Computed values

optB88-vdW//PBE0-D3(BJ) run on gas-phase reaction HCHO → CO + H2 (remark: the same calculation in ωB97M-V missed its lab check on main-group barriers) finished: ΔH‡ at 298 K for one step = 310.7 kJ/mol
r2SCAN ΔSCF on r2SCAN+rVV10 geometries run on bare Ru(0001), C atom (in C5H7CuO2; bonded to O and 2 C; one of 2 alike) of the adsorbed product of the step Cu(acac)2 → Cu(acac)* + acac*, coverage 0.99 per nm² (remark: its lab check passed, but had no case like this; the product may have lower forms) finished: E_B(C 1s) (E_F = 0, calibrated to one experimental line) = 285.79 eV
r2SCAN+rVV10 run on amorphous Si3N4 with 4.3 NH2 and 4.3 NH per nm², reaction Ru(tmm)(CO)3 → Ru(tmm)(CO)2* + CO (Ru(tmm)(CO)3 = tricarbonyl(trimethylenemethane)ruthenium) at a full inhibitor layer of hexafluoroacetylacetone (enol) (bound by Hhfac + NH2* → C5HO2F6* + NH3; 1.7 per nm²), less one molecule per cell,, 1.16 nm² cell (remark: not checked against measurements; its edge-sharing tetrahedra may be unusually reactive; one patch of a glass that a learned potential made; the slab has a lower form) finished: ΔE_rxn (separated reactants → adsorbed products) = 0.48 eV, reaction energy from the separated reactants to the separated products = 0.73 eV
PBE0-D3(BJ)//ωB97X-D3(BJ) run on gas-phase Ge(NCO)4 fragmentation yielding Ge(NCO)3 and NCO (remark: not checked against measurements) finished: bond strength (BDE, 0 K) = 4.01 eV
PBEsol on r2SCAN+rVV10 geometries run on vacuum-separated ZrO2 (011) slab containing 4 cation layers and constructed from the monoclinic structure (space group P21/c), bare (remark: not checked against measurements) finished: E_surf (mean of both faces) = 1.43 J m⁻², relative energy with the bulk monoclinic (P21/c) phase set to zero = 844.0 meV per cation, magnitude of the vacuum potential step across the slab = 0.00 eV
LC-ωPBE-D3(BJ)/SMD//B3LYP-D4 run on Ge–O bond-breaking reaction Ge(OH)3-OSiH3 + Cl⁻ in water (SiGe oxide cluster model), 3 further explicit waters, etchant at 1 mol/L, associative path (remark: this method missed its lab check) finished: Gibbs free energy barrier at 25 °C (largest rise from the reactants or any preceding minimum) = 82.7 kJ/mol, log10(k_Eyring/s⁻¹) per bond at 25 °C with 1 mol/L etchant = -1.7
r2SCAN-D4//ωB97X-D3(BJ) run on dissociation of CH2FCH2 into CH2FCH and H in the gas phase, parent molecule: 2-fluoroethyl radical (remark: not checked against measurements; a ground state's spin is unsure) finished: bond strength (BDE, 0 K) = 4.51 eV
r²SCAN run on cubic CoSi (cobalt monosilicide) in P213, free-standing (100) slab, 1.75 nm thick,, 32 atomic layers, both faces Co/Si-terminated and cut 0.87 Å above the next Co/Si layer, 300 K, current along the less conductive in-plane <100> axis (remark: not checked against measurements; magnetic here, unlike the bulk, perhaps spuriously; functionals differ widely on its moments) finished: ballistic-limit G/W (chemical potential shift Δμ = -0.2 eV) = 3.85 G₀/nm, ballistic-limit G/W (chemical potential shift Δμ = -0.1 eV) = 3.46 G₀/nm, ballistic-limit G/W (chemical potential shift Δμ = +0.1 eV) = 3.06 G₀/nm, ballistic-limit G/W (chemical potential shift Δμ = +0.2 eV) = 3.47 G₀/nm
r2SCAN-D4//ωB97X-D3(BJ) run on GaCl2(thf)⁻/GaCl3(thf) DEA channel (gas phase, Cl atom loss, product anion as loosely associated fragments), thf: tetrahydrofuran (remark: not checked against measurements) finished: 0 K thermochemical threshold energy = 2.01 eV
HSE06 run on a Si vacancy near the interface of HfO2 on Si(001), 8.5 Å into the Si from interface 1, the upper (001) face of Si against HfO2, at a site bonded to 4 Si (remark: one site in one model; shallow levels aren't counted; the defect moves or rebonds away from this site) finished: ground-state charge state in the p-type limit (E_F at the Si VBM) = 1 e, q at E_F = E_CBM of Si = -2 e
transition-state theory on rev-vdW-DF2//r2SCAN+rVV10 run on clean Mo(110), MoCl5 adsorbed on a full inhibitor layer of N,N-dimethylaniline (bound by PhNMe2 → C8H10N* + ½ H2; 2.0 per nm²), less one molecule per cell,, 1.54 nm² cell, gas at 10 Pa (remark: not checked against measurements; with estimated vibrations) finished: log10 of the equilibrium fractional coverage of the molecular (non-dissociated) precursor state at 400 °C, ignoring its reactions = 0.0
HSE06-D3(BJ)//r2SCAN+rVV10 run on clean Si(001)-2×1, with its top layer of Ge, reaction Al (adatom) + Ge (top layer) → Al (top layer) + Ge (adatom) (an adatom's exchange into the top layer), 2.36 nm² cell (remark: not checked against measurements) finished: energy of reaction = 0.12 eV
ωB97M-V/SMD//B3LYP-D4 with 12 explicit outer waters run on binding of F⁻ to [TeF5(H2O)]⁻ in water to give [TeF6]²⁻ and H2O (remark: this method missed its lab check; the method's mean absolute error on like measurements is 1.8 log units) finished: log K for binding at 25 °C = -3.9, standard reaction free energy ΔG° at 25 °C = 22.4 kJ/mol
r²SCAN run on c-boron monophosphide, Ge replacing B (Ge_B), charge +1 finished: off-centre shift of germanium relative to the lattice site = 0.00 Å
HSE06 on r2SCAN geometries run on amorphous form of InGaZnO4, O atom (bonded to 2 Ga and 1 Zn; 2.94 Å from the defect) at an O vacancy (charge 0; the missing O was bonded to 1 Ga and 2 Zn; nearest metals Zn at 1.6 Å, Ga at 1.7 Å, Zn at 1.8 Å, Zn at 2.7 Å and Zn at 3.3 Å) (remark: such values missed their lab check; a learned potential made the glass) finished: ¹⁷O QCC (C_Q) = 4.74 MHz
HSE06 on r2SCAN+rVV10 geometries run on polar orthorhombic (Pca21) ZrO2 with Cr on 6.25% of the cation sites and compensating vacancies on 1.56% of the O sites, stress-free, one quasi-random Zr30Cr2O63 cell, uniform polarization reversal through the tetragonal structure finished: calculated E_g (at the transition state) = 3.66 eV
PBEsol run on wurtzite AlN with zirconium substituted on 6.25% of cation sites and a compensating cation-vacancy concentration of 2.08% of cation sites, (0001) film at +3% biaxial strain, one quasi-random Al44Zr3N48 cell (remark: the same calculation in r2SCAN+rVV10 missed its lab check) finished: piezoelectric coupling coefficient k_t^2 = 25.9 %
B2GP-PLYP-D3(BJ)//ωB97X-D3(BJ) run on gas-phase dissociative electron attachment e⁻ + Si(NMe2)(OH) → Si(NMe2) + OH⁻ (remark: not checked against measurements) finished: 0 K thermochemical threshold energy = 3.36 eV
r2SCAN+rVV10//rev-vdW-DF2 run on *CH2CHCHC → *CHCHCHC + *H on CoSi2(111) (Si-terminated) (remark: not checked against measurements) finished: reaction energy for separately adsorbed reactants and products = -0.23 eV
ωB97M-V/SMD//B3LYP-D4 run on second intermediate in the aqueous cleavage of the Si-N bond of Si(NHSiH3)2F-NHSiH3 (a cluster model of silicon nitride) by water, 3 further explicit waters, in pure water, associative path; at this point: adduct finished: Si-N Wiberg bond order (bond to the leaving group) = 0.43, IAO charge on the central Si atom = 1.79 e, leaving N atom charge (IAO) = -0.94 e, Wiberg bond order (WBO) of the new silicon–oxygen bond = 0.66
optB88-vdW//rev-vdW-DF2 run on the reaction NbF4* → NbF3* + F* on Si-terminated NbSi2(10-12) (remark: this method puts whole depositions too far uphill; the surface itself rearranges) finished: reaction energy for separately adsorbed reactants and products = -0.20 eV
r2SCAN+rVV10 run on SiMe3F adsorbed on Si(100)-(2×1), with one OH and one H on each dimer, and every OH on the same side of the row, coverage 0.85 per nm², intact finished: d_min(H···F) for O-H···F hydrogen bonds donated by the surface = 1.85 Å, maximum change in Si–F bond length upon adsorption = 0.021 Å
HSE06 ΔSCF on r2SCAN+rVV10 geometries run on OH-terminated m-HfO2(-111) (terminal OH: 2.3 nm⁻², bridging OH: 2.3 nm⁻²), C atom (bonded to 3 H and O) of intact adsorbed MeOH, coverage 0.76 per nm² (remark: not checked against measurements) finished: C 1s binding energy shift relative to C bonded to 3 H and O in gas-phase methanol = -0.90 eV
r2SCAN+rVV10 run on (10-10)-cut slab of B4 (wurtzite, P63mc) AlN with 6 cationic layers and vacuum on both sides, 2×1 cell, with 1 NH3 taken up on each face per 31 Å² cell (remark: not checked against measurements) finished: ⟨d_M–NH2⟩ for surface μ_2-NH2 = 2.06 Å, average q_Bader of surface NH2 bound to 2 cations = -0.82 e
r²SCAN run on an O vacancy near the interface of amorphous Al2O3 on amorphous InGa3Zn2O8, 0.8 Å into the amorphous InGa3Zn2O8 from interface 2, at a site bonded to 1 Al + 2 Ga, Fermi level at the VBM of amorphous InGa3Zn2O8, against O2 molecules (remark: one site in one model; a lower structure may be missing; not checked against measurements) finished: defect formation energy in charge state +2 = -0.43 eV
ωB97M-V/SMD//B3LYP-D4 with no outer waters run on the aqueous conversion of [MoOF(OH)2(H2O)2] (distorted octahedral, doublet) to [MoOF(OH)2(H2O)] (trigonal bipyramidal, doublet), balanced by liquid water (remark: not checked against measurements) finished: ΔG°(25 °C) = 7.3 kJ/mol
ωB97M-V/SMD//B3LYP-D4 run on first transition state in the aqueous cleavage of the Si-Si bond of SiH2(OH)-Si(SiH3)(GeH3)2 (a cluster model of SiGe) by OH⁻, 3 further explicit waters, etchant at 1 mol/L, direct path with no adduct; at this point: Si-O forms, Si-Si breaks and H transfer finished: Si–Si(leaving group) Wiberg bond index = 0.81, IAO charge on the central Si atom = 0.98 e, leaving Si atom charge (IAO) = -0.18 e, Wiberg index of the developing Si···O bond = 0.24
DD-PBE0 run on interstitial hydrogen in amorphous gallium zinc oxide (Ga:Zn = 1:1), mean over samples, Fermi level at the conduction band minimum, against ½H2 (remark: a learned potential made the glass; not checked against measurements) finished: formation energy of the energetically most favourable site, charge +1 = 0.07 eV, formation energy at the most stable site in charge state -1 (hydride only at charge -1) = -0.50 eV
r2SCAN+rVV10//rev-vdW-DF2 run on the reaction CHCC* → CCC* + H* on Al-terminated Al3Ta(110) (remark: the same calculation in rev-vdW-DF2 missed its lab check) finished: activation energy (E_a) relative to the adsorbed reactant state = 1.82 eV
harmonic transition-state theory on rev-vdW-DF2 run on CH* → C* + H* on N/Ti-terminated TiN(100) (remark: this method missed its lab check on barriers) finished: decadic logarithm of the forward rate coefficient in s⁻¹ at 200 °C = -0.7, decadic logarithm of the forward rate coefficient in s⁻¹ at 300 °C = 1.9, decadic logarithm of the forward rate coefficient in s⁻¹ at 400 °C = 3.7, log₁₀(k_−1/s⁻¹), reverse step, per site with θ = 1 for each reacting adsorbate, T = 300 °C = 9.5
HSE06 run on orthorhombic La4Al5Br2 in Cmmm, r2SCAN structure, axes c < a < b finished: ρλ along the a axis at constant λ = 76.6 ×10⁻¹⁶ Ω m², ρ₀λ product along b (constant mean free path approximation) = 66.0 ×10⁻¹⁶ Ω m², ρλ along the c axis at constant λ = 36.0 ×10⁻¹⁶ Ω m², resistivity scaling figure of merit ρλ (constant-λ approximation, from orientation-averaged σ) = 53.6 ×10⁻¹⁶ Ω m²
B2GP-PLYP-D3(BJ)//ωB97X-D3(BJ) run on the gas-phase dissociative electron attachment e⁻ + PbF2 → PbF + F⁻ (remark: not checked against measurements) finished: 0 K thermochemical threshold energy = 1.07 eV